Simulation summary

alpha-CsSnI3 (#221) by DFT-HSE06 => calculated minimum direct energy gap 0.847 eV